First-principles data

Formula & System & Functional & Remark & Charge-state transition level (-/0) under the CBM [eV] & Charge-state transition level (2-/-) under the CBM [eV] & Charge-state transition level (-/0) referenced to the VBM [eV] & Charge-state transition level (2-/-) referenced to the VBM [eV] \\
\hline
O interstitial in low-density amorphous InGaZnO4 (4.75 g/cm³) & at a site where it rests at charge 0 as a peroxide ion, with O bonded to Ga at 1.90 Å, Ga at 1.95 Å, and O bonded to Zn at 2.07 Å, In at 2.33 Å & HISS & a learned potential made the glass; not checked against measurements, and a related check on crystals missed; a single hole may be bound too weakly; one site in one model & 1.33 & 1.55 & 2.29 & 2.06 \\